Formula & Symmetry & Case & Functional & Result \\
\hline
Hf$_{4}$AuC$_{2}$S & No. 187 & - & r²SCAN+SOC & density of states within about 0.4 eV of the Fermi energy 0.409 states/eV per atom \\
CrRu2Be & Fm-3m & - & HSE06 & density of states within about 0.4 eV of the Fermi energy 0.249 states/eV per atom \\
AuCu$_{3}$Sn$_{4}$ & No. 164 & neutral vacancy on the tin sublattice (site 2 of 4), 48-atom supercell & PBEsol & density of states within about 0.4 eV of the Fermi energy 0.347 states/eV per atom \\
Pd$_{3}$Te$_{2}$ & No. 63 & substitutional cadmium on the palladium site (9-fold site), Cd doping level: 8.33% & r²SCAN+SOC & density of states within about 0.4 eV of the Fermi energy 0.474 states/eV per atom \\
SrNi2Zn3 & P6/mmm & - & r²SCAN & density of states within about 0.4 eV of the Fermi energy 0.481 states/eV per atom \\
WPt8 & I4/mmm & - & r²SCAN+SOC & density of states within about 0.4 eV of the Fermi energy 0.789 states/eV per atom \\
Co$_{2}$AlSi$_{2}$ & No. 164 & substitutional vanadium on the aluminum site, sublattice concentration 1/6 & LDA & density of states within about 0.4 eV of the Fermi energy 0.331 states/eV per atom \\
HfZrTiN$_{3}$ & No. 187 & substitutional tantalum on the hafnium site (site 1 of 2), sublattice concentration 1/8 & PBEsol & density of states within about 0.4 eV of the Fermi energy 0.295 states/eV per atom \\
WMnFe$_{4}$ & No. 216 & - & r²SCAN & density of states within about 0.4 eV of the Fermi energy 0.580 states/eV per atom; DOS spin polarization near E$_{F}$ -1.14 %; largest single-site spin moment (m$_{max}$) 3.571 μ_B \\
ordered Sn$_{0.6}$Ge$_{0.4}$ & No. 5 & - & r²SCAN & density of states within about 0.4 eV of the Fermi energy 0.082 states/eV per atom \\
V4W5 & I4/mmm & Ti substituting for V, 25% Ti & r²SCAN & density of states within about 0.4 eV of the Fermi energy 0.881 states/eV per atom \\
YCu$_{6}$Ga$_{6}$ & No. 12 & - & r²SCAN+SOC & density of states within about 0.4 eV of the Fermi energy 0.239 states/eV per atom \\